Simulation summary

Compound & Space group & System & Functional & Remark & Result \\
\hline
cleavage of SiH* to H* + Si* on Mo(110) with a preadsorbed O adlayer of areal density 10.7 nm⁻² & - & 1.12 nm² surface supercell & rev-vdW-DF2 & this method missed its lab check on clean surfaces' barriers; the layer rearranges into a lower form than its reference; the layer has a lower arrangement that the search missed; the barrier may be far too high, as the path may not begin at the reactant's lowest pose; the layer rearranges into a higher form than its reference, and a lower one may exist; the saddle is mainly another motion than the bond's breaking & reverse activation barrier from the separately adsorbed products 0.44 eV \\
N adatom overlayer on Co/Si-terminated CoSi$_{2}$(110) & - & 1.21 nm² surface supercell & rev-vdW-DF2 & the surface itself rearranges; lies above a mixture of thinner and denser layers in rev-vdW-DF2 & work function (7.4 per nm²) 6.28 eV; mean Bader charge per adsorbate (7.4 per nm²) -1.99 e \\
Si–O bond-breaking reaction of the SiO$_{2}$ model cluster Si(OSiH$_{3}$)$_{3}$-OH with HF and H$_{3}$PO$_{4}$ in water & - & 3 more waters included explicitly, 1 mol dm⁻³ etchant with its components already associated, proceeds associatively & r²SCAN-D4/SMD//B3LYP-D4 & this method missed its lab check & Gibbs energy of the reactant complex relative to the separated reactants (25 °C) 12.4 kJ/mol; Gibbs energy of the first transition state relative to the separated reactants (Si-F forms and H transfer, 25 °C) 47.3 kJ/mol; Gibbs energy of the first intermediate relative to the separated reactants (adduct, 25 °C) 38.6 kJ/mol; Gibbs energy of the second intermediate relative to the separated reactants (adduct, 25 °C) 39.2 kJ/mol; Gibbs energy of the third intermediate relative to the separated reactants (adduct, 25 °C) 33.0 kJ/mol; Gibbs energy of the fourth transition state relative to the separated reactants (Si-O breaks, 25 °C) 37.8 kJ/mol \\
CH$_{2}$NC* fragmentation step giving CH$_{2}$* + CN* on a NiSi(111) slab with an Ni/Si mixed termination & - & - & rev-vdW-DF2 & not checked against measurements & reaction energy (each species adsorbed separately) -0.09 eV \\
amorphous SiO$_{2}$ with 4.1 OH/nm² & - & reaction O-H* + MoCl5 → O-MoCl4* + HCl at a full inhibitor layer of (3-aminopropyl)triethoxysilane (bound by APTES + H* → SiC7H18NO2* + C2H6O; 1.4 per nm²), less one molecule per cell,, 1.45 nm² surface unit cell & HSE06-D3(BJ)//r²SCAN+rVV10 & not checked against measurements; an unconfirmed saddle; one patch of a glass that a learned potential made; the slab has a lower form & transition-state energy (relative to the separated reactants) -0.45 eV; activation barrier (from the adsorbed state) 1.06 eV; shift of the transition-state energy by the inhibitor (inhibited less uninhibited surface, each at its best site) 0.06 eV \\
CF$_{3}$CH$_{2}$⁻ + CHF$_{2}$CF$_{2}$O fragmentation channel in DEA to gaseous CF$_{3}$CH$_{2}$OCF$_{2}$CHF$_{2}$ & - & parent molecule: 1,1,2,2-tetrafluoroethyl 2,2,2-trifluoroethyl ether & ωB97M-V//ωB97X-D3(BJ) & not checked against measurements & thermochemical threshold energy at 0 K 2.43 eV \\
F⁻ attack on a Hf(OH)$_{3}$-OHf(OH)$_{3}$ cluster representing HfO$_{2}$ with Hf–O bond rupture in aqueous medium & - & no further explicit waters, etchant at 1 mol/L, a path on which the metal first binds the new group & ωB97M-V/C-PCM//B3LYP-D4 & this method missed its lab check; includes the metal's uptake of water; the metal may hold too few waters; with so few waters the separated reactants lie too high, so the etchant seems too reactive; forms with a further bridge, which can be much lower, were left out & Gibbs energy of the product complex relative to the separated reactants (25 °C) 1.6 kJ/mol \\
gas-phase reaction WF2Cl4 → WF2Cl3 + Cl & - & - & a collision-limit estimate on PBE0-D3(BJ) & not checked against measurements & log10 of an upper bound on the high-pressure rate constant in s⁻¹ (200 °C) -8.5; log10 of an upper bound on the high-pressure rate constant in s⁻¹ (300 °C) -3.9; log10 of an upper bound on the high-pressure rate constant in s⁻¹ (400 °C) -0.7 \\
BaCu$_{2}$Sb$_{2}$ & #129 & r2SCAN-optimized geometry & PBEsol + Boltzmann transport with a constant relaxation time & the same calculation in r2SCAN missed its lab check on Hall coefficients for a constant mean free path; so anisotropic that a polycrystal's value can lie far from the mean & ordinary weak-field Hall coefficient at 295 K (negative if electron-like) (field along a) 6.03 ×10⁻¹⁰ m³/C; ordinary weak-field Hall coefficient at 295 K (negative if electron-like) (field along c) 1.64 ×10⁻¹⁰ m³/C; ordinary weak-field Hall coefficient at 295 K (negative if electron-like) (averaged over directions) 4.57 ×10⁻¹⁰ m³/C \\
Laves phase CsBi2 & Fd-3m & r2SCAN structure & PBEsol + Boltzmann transport with a constant mean free path & the same calculation in r2SCAN missed its lab check; without dispersion, so weakly bound layers or chains may lie too far apart & ordinary weak-field Hall coefficient at 295 K (negative if electron-like) -0.442 ×10⁻¹⁰ m³/C \\
dissociation of adsorbed CO into C* and O* on Ir(111) & - & - & harmonic transition-state theory on optB88-vdW//rev-vdW-DF2 & the same calculation in rev-vdW-DF2 missed its lab check on barriers & log10 of the forward rate constant in s⁻¹ (200 °C) -21.7; log10 of the forward rate constant in s⁻¹ (300 °C) -15.8; log10 of the forward rate constant in s⁻¹ (400 °C) -11.7; log10 of the backward rate constant in s⁻¹ (300 °C, per site at unit coverages) -3.0; log10 of the reaction probability per collision from the gas (300 °C) -13.5 \\
TiN & #225 & open-type step running in the [11$\bar{2}$] direction on the (111) facet with nitrogen termination, unreconstructed, one layer high, from the vicinal (375) surface with terraces 7.4 Å wide, second lowest-energy edge termination in PBEsol at midway chemical potentials, whose least coordinated atom is N with 2 neighbours, stoichiometric & r²SCAN+rVV10 on rescaled PBEsol geometries & this method missed its lab check; a single point with large forces left, so relaxing it would change the energy; may include a rearrangement that the flat terrace's cell can't make; the unreconstructed terrace may be unstable against steps & step formation energy per period 1074 meV; step formation energy per length 207.1 meV/Å \\
baddeleyite-type HfO$_{2}$ & - & interstitial C atom, charge state +3, total spin 1/2, approximate point group C1 & DD-PBE0 on HSE06 geometries & this charge is never the stable one & net spin on all the C atoms 0.60 electrons; net spin on all the Hf atoms 0.04 electrons; net spin on all the O atoms 0.36 electrons \\
amorphous TiO2 with 4.1 OH per nm² & - & MoO2Cl2 adsorbed on a full inhibitor layer of acetylacetone (enol) (bound by Hacac + OH* → C5H7O2* + H2O; 2.0 per nm²), 1.46 nm² cell, gas at 10 Pa & transition-state theory on rev-vdW-DF2//r²SCAN+rVV10 & not checked against measurements; one patch of a glass that a learned potential made; with estimated vibrations & log10 of the equilibrium fractional coverage by the intact molecule, ignoring reactions (400 °C) -6.4 \\
parallel heterobilayer of PtSe$_{2}$ on GaSe with AbbA BcA stacking & - & stacking written from the bottom layer up, anion sites capitalized, lattice mismatch fully accommodated by strain & optB86b-vdW & not checked against measurements & electrostatic potential step (vacuum above minus below) -237.7 mV; interlayer shear mode of rigid layers 14.9 cm-1; interlayer breathing mode of rigid layers 24.2 cm-1 \\
low-density a-InGaZnO$_{4}$ model with ρ = 5.24 g·cm⁻³ & - & O atom (bonded to 1 In, 1 Ga and 1 Zn; 3.00 Å from the defect) at interstitial H (charge +1; as a hydroxyl; nearest metals Zn at 2.4 Å, In at 2.6 Å, Zn at 2.6 Å, Zn at 2.8 Å and In at 2.9 Å) & DFT-r2SCAN & such values missed their lab check; a learned potential made the glass & quadrupole coupling C_Q of ¹⁷O 4.90 MHz; field-gradient asymmetry η 0.29 \\
transformation of SiH(NH$_{2}$)$_{3}$ plus H$_{2}$O into Si(OH)(NH$_{2}$)$_{3}$ plus H$_{2}$ under aqueous conditions & - & non-ionized species at 1 mol·L⁻¹ in pure water, solvent not modeled explicitly & PBE0-D3(BJ)/SMD//B3LYP-D4 & checked against only a few measurements & Gibbs energy of reaction at 25 °C -81.5 kJ/mol \\
cleavage of the Ge–O bond by H$_{2}$O$_{2}$ (O–O bond retained) in water for the GeCl(OH)$_{2}$-OGeH$_{3}$ cluster model of GeO$_{2}$ & - & 3 added explicit waters, c(etchant) = 1 mol/L, along the associative path & B3LYP-D4/C-PCM & this method missed its lab check & Gibbs energy rise at 25 °C (between the two points that set ωB97M-V's barrier) 46.0 kJ/mol \\
the reaction cyclo[CH2CH2CH2CHCH2CH2CHCH]* → cod* + H* on Rh(111) & - & cod: 1,5-cyclooctadiene & optB88-vdW//rev-vdW-DF2 & not checked against measurements & reaction energy (each species adsorbed separately) -0.21 eV \\
Si & #227 & primary Si recoil, individual trajectory, 144-atom cell, T = 0 K, struck atom bound to 4 Si atoms and given 14.3 eV of kinetic energy, directed about 3° from [110] and 37° from the direction of a bonding partner, Si atom 3.8 Å forward along the recoil axis at a lateral offset of 0.2 Å & r²SCAN molecular dynamics & - & potential energy over the perfect crystal's (at 3.42 fs) 0.78 eV; potential energy over the perfect crystal's (at 5.78 fs) 2.13 eV; potential energy over the perfect crystal's (at 8.3 fs) 3.84 eV; potential energy over the perfect crystal's (at 11.06 fs) 4.99 eV; potential energy over the perfect crystal's (at 17.31 fs) 4.45 eV; potential energy over the perfect crystal's (at 25.85 fs) 6.26 eV \\
amorphous In-Ga-Zn oxide (In:Ga:Zn = 2:1:1) & - & O atom (bonded to 1 In, 1 Ga and 1 Zn at 1.86 to 2.14 Å), defect-free, quenched sample 2 & r²SCAN with semicore states & such values missed their lab check; a learned potential made the glass & quadrupole coupling C_Q of ¹⁷O 4.12 MHz \\
gaseous SiHFCl2 & - & name: dichlorofluorosilane & CCSD(T)//ωB97X-D3(BJ) & not checked against measurements & anion vertical detachment energy 2.56 eV \\
Ru & #194 & freestanding 0.7-nm-thick (10$\bar{1}$0)-oriented thin film, ordered fluorine adlayer of 8.7 atoms per nm² on top of a slab of 6 atomic layers, each face cut at a plane of ruthenium 0.78 Å above the next plane & DFT-r2SCAN & magnetic here, unlike the bulk, perhaps spuriously & relaxed interlayer spacing (layers 1 and 2 from the top) 0.770 Å; relaxed interlayer spacing (layers 2 and 3 from the top) 1.526 Å; relaxed interlayer spacing (layers 3 and 4 from the top) 0.760 Å \\
isolated system of one neutral manganese atom and one neutral cadmium atom & - & lowest electronic state found, unrestricted calculation & scalar-relativistic r²SCAN & - & expectation value of S² (0.3 Å apart) 1.24; expectation value of S² (0.35 Å apart) 0.76; expectation value of S² (0.4 Å apart) 0.76; expectation value of S² (0.45 Å apart) 0.77; expectation value of S² (0.5 Å apart) 3.76; expectation value of S² (0.6 Å apart) 3.76 \\
Ge(100)-(2×1), with one H on each dimer atom & - & band of the symmetric N-C stretch of CH3 bonded to N (mixed with the rock of CH3 bonded to N; 3 modes per cell) at the reacting site after the step Ge-H* + Hf(NMe2)4 → Ge-Hf(NMe2)3* + HNMe2, 1.3 nm² cell & r²SCAN+rVV10 & the product may have lower forms & harmonic wavenumber (intensity-weighted mean) 958 cm-1; harmonic wavenumber with D in place of H 830 cm-1 \\
interstitial Li in borosilicate glass at 4 B : 15 Si & - & midgap Fermi level & HSE06 on r²SCAN geometries & not checked against measurements; the glass is a bond-switching model & most stable charge state 1 e \\
regular Si-O bond near the interface of SiO2 on Si0.5Ge0.5(001) strained to Si & - & 0.6 Å into the Si0.5Ge0.5 from interface 1, total charge 0, reaction: Si-O + H2 → Si-H + H-O & HISS + transition-state theory with a kT/h prefactor & one path at one site in one model; not checked against measurements & log10 of the zero-point-corrected reverse rate per second (at 125 °C) 3.9; log10 of the zero-point-corrected reverse rate per second (at 400 °C) 7.8 \\
substrate-free ZrO$_{2}$ film with a thickness of 8 cation layers, cut parallel to the (001) plane of the polar Pca21 crystal & - & 2 H$_{2}$O added per 27 Å² cell on each of the two surfaces, polar c axis, (+) and (−) faces those of the as-cut slab & r²SCAN on r²SCAN+rVV10 geometries & the same calculation in r2SCAN+rVV10 missed its lab check; the film left that phase as it relaxed, and what it became depends on the search; rough, as the bare film leaves this phase & energy change from the bare film (per H2O taken up, negative if favorable) -1.392 eV \\
interstitial H near the interface of pseudomorphic Si$_{0.5}$Ge$_{0.5}$ on Si(001) & - & 7.4 Å into the Si0.5Ge0.5 from interface 1, bonded to 1 Ge + 1 Si at charge +1, bonded to 1 Si at charge -1, Fermi level at the VBM of Si0.5Ge0.5, against H2 molecules & DFT-r2SCAN & one site in one model; not checked against measurements & formation energy (charge +1) 1.51 eV; formation energy (charge 0) 1.76 eV; formation energy (charge -1) 1.57 eV \\
hydroxylated MgO(111), with 13.1 bridging OH per nm² & - & band of the O-H stretch of hydrogen-bonded OH bonded to three Mg (2 modes per cell) at the reacting site after the step O-H* + MoO2Cl2 → O-MoO2Cl* + HCl, 0.9 nm² supercell & DFT-PBEsol & the product may have lower forms & mean length of the stretching bonds 0.975 Å \\
single Bi adatom on one-layer WSe$_{2}$ & - & non-reacted adsorption configuration & r²SCAN+rVV10 & this method missed its lab check & binding energy against the free atom (positive if bound) 0.29 eV \\
w-GaN:Y with Y at 33.3% of cation sites & - & (0001) growth plane, +3% biaxial strain, one quasi-random Ga$_{32}$Y$_{16}$N$_{48}$ simulation cell, free of domain walls & DFT-r2SCAN & not checked against measurements & piezoelectric constant e33 2.18 C/m²; piezoelectric constant e31 -0.42 C/m²; piezoelectric constant e15 -0.14 C/m²; piezoelectric constant e31,f of a clamped film -1.53 C/m² \\